Formula & Symmetry & System & Functional & Result \\
\hline
rhombohedral Zn3CdHfO6 & R3m & - & r2SCAN-L & density of states within about 0.4 eV of the Fermi level 0.271 states/eV per atom \\
orthorhombic ordered CoIn0.125Ga0.125Al0.75 & Fmmm & - & GGA-PBEsol & density of states within about 0.4 eV of the Fermi level 0.573 states/eV per atom \\
tetragonal Pb2YFe3O8 & P4/mmm & cell parameters taken from Ba2YFe3O8 & GGA-PBEsol & density of states within about 0.4 eV of the Fermi level 0.412 states/eV per atom; spin polarisation near the Fermi level -60.19 %; largest spin moment on one atom 3.174 μB \\
orthorhombic Lu2Co3NiSi4 & I2_12_12_1 & - & r2SCAN+rVV10 & density of states within about 0.4 eV of the Fermi level 0.579 states/eV per atom \\